Calculations on vacant O site near the boundary between non-crystalline Al2O3 and non-crystalline InGa3Zn2O8 (3.2 Å into the amorphous Al2O3 from interface 1, at a site bonded to 4 Al) with r²SCAN (remark: one site in one model; one charge is only metastable; a lower structure may be missing; the same calculation in HSE06 missed its lab check) yield a Fermi level above the amorphous InGa3Zn2O8 VBM at which charge states +2 and +1 have equal formation energy of 3.36 eV and a Fermi level above the amorphous InGa3Zn2O8 VBM at which charge states +2 and 0 have equal formation energy of 3.23 eV.

With HSE, we obtain for vacant O site near the boundary between non-crystalline HfO2 and non-crystalline InGa3Zn2O8 (1.4 Å into the amorphous InGa3Zn2O8 from interface 1, at a site bonded to 2 Ga + 1 Hf) (remark: one site in one model; one charge is only metastable; includes a wider rearrangement of the stack; not converged with the cell's size; a lower structure may be missing; this method missed its lab check) a Fermi level above the amorphous InGa3Zn2O8 VBM at which charge states +2 and +1 have equal formation energy of 4.22 eV, an Ec − E(+2/+1), amorphous InGa3Zn2O8 of -1.36 eV, a Fermi level above the amorphous HfO2 VBM at which charge states +2 and +1 have equal formation energy of 3.70 eV and an Ec − E(+2/+1), amorphous HfO2 of 1.85 eV.